First-principles data

PET-OMAD-S (machine-learned potential) predicts that Hf3W3BiSb (R3) has a mixing enthalpy with respect to R32 Hf3W3Sb2 and R32 Hf3W3Bi2 of 2.707 meV per atom.